First-principles data

| compound | space group | case | method | remark | result |
|---|---|---|---|---|---|
| CsNaPtAs₂ | C2/c, No. 15 | neutral Va_Cs, 30-atom cell | HSE06 | - | calculated width of the largest electronic gap close to EF 1.381 eV; calculated gap between the highest occupied and lowest unoccupied levels 0.000 eV |
| Cu4ZnCoPb2Se8 | Amm2 | - | r²SCAN | - | density of states within about 0.4 eV of the Fermi energy 0.390 states/eV per atom; spin polarization near EF 13.67 %; highest spin moment of any atom 1.959 μB |
| Tl₂HgSiTe₄ | I4̄2m, No. 121 | neutral Va_Hg, 32-atom cell, from the pure elements | mBEEF | doubtful: it includes the strain energy of another functional's geometry | formation energy E_f 1.78 eV |
| BaCaGe(100) surface | Pnma, No. 62 | 8.5 Å film | SOGGA | doubtful: it includes the strain energy of another functional's geometry | γ_surf 0.89 J m-2 |
| CdSnBi₂(110) surface | I4̄2d, No. 122 | 7.1 Å film | r2SCAN+SOC | - | density of states within about 0.2 eV of the Fermi energy 0.213 states/eV per atom |
| BaAg2SiS2Te2 | C2 | (100) surface, 10.7 Å film | HSE12s | - | E_vac − E_CBM 3.52 eV |
| Ta₅B₂P | Fmmm, No. 69 | Sn_Ta (4-fold site), 1 in 20 | r2SCAN+rVV10 | - | substitution energy 4.41 eV |
| In₃Ga₃As₂Sb₄ | P3m1, No. 156 | neutral As_Ga (site 1 of 3), 36-atom cell | PBE0 | doubtful | net magnetic moment of the simulation cell (spin only) 0.500 μB; highest spin moment of any atom 0.101 μB |
| SrAuP | P2₁3, No. 198 | - | PBEsol | - | conduction-band effective mass 0.49 m_0 |
| TaMoN | P4/nmm | (101) surface, 11.4 Å film | PBEsol | - | WF 4.65 eV |
| PbCO₂Cl | C2/m, No. 12 | P_C, 1 in 8 | optB86b-vdW | - | net magnetic moment of the simulation cell (spin only) 1 μB |
| Hf₂CrIn(110) surface | P4/mmm, No. 123 | 6.9 Å film | HSE06 | - | density of states within about 0.2 eV of the Fermi energy 0.426 states/eV per atom; spin polarization near EF -27.02 %; highest spin moment of any atom 3.495 μB |
| magnesium cyanamide | P6₃/mmc, No. 194 | Au_Mg, 1 in 18 | HSE06 | doubtful: it includes the strain energy of another functional's geometry | substitution energy 6.28 eV |
| GeSb2Te4 | R-3m | I substituting for Te (next to 3 Ge and 3 Te), 1 in 16 | PBEsol | - | substitution energy -0.44 eV |
| Ba₂SrSb₂ | P3̄m1, No. 164 | - | LDA | - | calculated width of the largest electronic gap close to EF 0.530 eV; calculated gap between the highest occupied and lowest unoccupied levels 0.530 eV |
| Ti₂NbCo₆Pt₃ | Pm, No. 6 | Cu_Pt (next to 8 Co, 2 Nb and 2 Ti), 1 in 6 | MACE-MPA-0 (machine-learned potential) | - | substitution energy 1.36 eV |
| kagome-staircase nickel orthovanadate | - | Pt_Ni (site 2 of 2), 1 in 6 | r²SCAN | - | lattice parameter a 5.982 Å; b-axis lattice constant 11.64 Å; cell length c 8.168 Å; average bond length at the dopant site (6 nearest neighbors) 2.174 Å; volume change per atom 3.718 % |
| Sr₅Au₄Ge | P4/mmm, No. 123 | - | HSE06 | - | density of states within about 0.4 eV of the Fermi energy 0.497 states/eV per atom |
| TiBi₄ | C2/c, No. 15 | - | PBEsol | - | density of states within about 0.4 eV of the Fermi energy 0.686 states/eV per atom |
| LiTiIrSi | F-43m | neutral Li vacancy, 64-atom cell, from the pure elements | r²SCAN | - | formation energy E_f 1.03 eV |
| chalcopyrite silver indium sulfide | I4̄2d, No. 122 | Nb_In, 1 in 10 | PBEsol+SOC | - | net magnetic moment of the simulation cell (spin only) 1.923 μB; highest spin moment of any atom 1.095 μB; max. abs. orbital moment on a single atom 0.054 μB |
| HfTi₂Fe₃IrRh₂Ga₃ | Cm, No. 8 | - | MACE-MPA-0 (machine-learned potential) | - | V/N 13.9 Å^3/atom |
| Ti₅TaIr₂ | P4̄m2, No. 115 | Ru_Ir, 1 in 8 | MS1 | - | density of states within about 0.4 eV of the Fermi energy 1.127 states/eV per atom |
| Nb₂W₆Mo₃ | C2/m, No. 12 | - | HSE06 | doubtful: it includes the strain energy of another functional's geometry | E_form -0.04 eV/atom |
| RuSn₄ | Ccce, No. 68 | - | MVS | - | calculated Eg 0.00 eV |
| Pt₆AuCu₅(010) surface | Immm, No. 71 | 10.9 Å film | r²SCAN | - | γ_surf 2.05 J m-2 |
| LaNiCu₁₁ | P1̄, No. 2 | neutral Ni_Cu (next to 12 Cu, 1 La and 1 Ni), 26-atom cell, from the pure elements | r2SCAN+rVV10 | doubtful: it includes the strain energy of another functional's geometry | formation energy E_f 0.10 eV |
| MgZn₂Se₂Te | P3m1, No. 156 | neutral Va_Te (next to 3 Mg and 1 Zn), 48-atom cell, from the pure elements | PBEsol+D3 | doubtful: it includes the strain energy of another functional's geometry | formation energy E_f 3.02 eV |
| B2 RhIn | - | Mn_Rh, 1 in 16 | HSE06 | - | density of states within about 0.4 eV of the Fermi energy 0.269 states/eV per atom |
| MgPd₄Sn₂ | R3̄m, No. 166 | - | PBEsol | - | V/N 17.6 Å^3/atom |
| Y₂Pt₂Sn(100) surface | P4/mbm, No. 127 | 7.6 Å film | LDA | doubtful: it includes the strain energy of another functional's geometry | γ_surf 1.62 J m-2 |
| RbSr2BiO5 | Immm | (100) surface, 6.3 Å film | PBEsol | - | γ_surf 0.69 J m-2 |